Computed values

Sc2O [P63mc] | DFT (PBEsol) (remark: without LO-TO splitting) | highest-frequency Γ mode without LO–TO splitting 430 cm⁻¹
PbZn4Se2Te3 [R3m] | PET-MAD-S 1.6+D3(BJ) (machine-learned potential) (remark: without LO-TO splitting) | highest-frequency Γ mode without LO–TO splitting 217 cm⁻¹
YLuSi$_{2}$O$_{7}$ [#5] | DFT (r2SCAN) (remark: without LO-TO splitting) | highest-frequency Γ mode without LO–TO splitting 1088 cm⁻¹
SrCu$_{4}$P$_{2}$ [#166] | DFT (PBEsol) (remark: without LO-TO splitting) | highest-frequency Γ mode without LO–TO splitting 298 cm⁻¹
HfAgCuIn [#216] | DFT (LDA) (remark: without LO-TO splitting) | highest-frequency Γ mode without LO–TO splitting 159 cm⁻¹
SbGa3Se4Te2 [Cm] | PET-MAD-S 1.6+D3(BJ) (machine-learned potential) (remark: without LO-TO splitting) | highest-frequency Γ mode without LO–TO splitting 271 cm⁻¹
Tl2BiOF5 [I4mm], on the lattice of Cs2BiOF5 | DFT (r2SCAN) (remark: without LO-TO splitting) | highest-frequency Γ mode without LO–TO splitting 671 cm⁻¹
Sr3InO [Pm-3m] | HSE03 (remark: without LO-TO splitting) | highest-frequency Γ mode without LO–TO splitting 218 cm⁻¹